Calculated properties

HfTiNb<sub>14</sub> [#65] was studied in r2SCAN, where its plasma frequency equals 6.06 eV, its rms Fermi velocity equals 4.22 ×10⁵ m/s, its resistivity times mean free path equals 6.23 ×10⁻¹⁶ Ω m², its lowest plasma frequency equals 5.21 eV, its highest plasma frequency equals 7.15 eV and its resistivity times mean free path along best axis equals 4.45 ×10⁻¹⁶ Ω m².
L21 InCu2Ho was studied in r2SCAN, where its plasma frequency equals 5.16 eV, its rms Fermi velocity equals 7.38 ×10⁵ m/s and its resistivity times mean free path equals 14.3 ×10⁻¹⁶ Ω m².